First-principles data

Calculations on SrCu2SiTe4 (I222) with optB88-vdW yield a minimum optical phonon frequency ω_min at the Γ point (imaginary modes negative) of -40.72 cm⁻¹.